At the RPBE on r2SCAN geometries level, Pd on Ru's site in amorphous Ru80P20 (mean over sites) (remark: the same calculation in r2SCAN missed its lab check; a learned potential made the glass; sites were chosen for an easy hop of the host's atom) shows an excess activation energy of vacancy-mediated hopping over Ru's own (hop barrier difference less vacancy binding) of -0.44 eV. At the PBEsol on r2SCAN geometries level, Li on Ru's site in amorphous Ru70Ta30 (mean over sites) (remark: the same calculation in r2SCAN missed its lab check; a learned potential made the glass; only 2 sites gave a value; sites were chosen for an easy hop of the host's atom) shows an excess activation energy of vacancy-mediated hopping over Ru's own (hop barrier difference less vacancy binding) of -0.44 eV.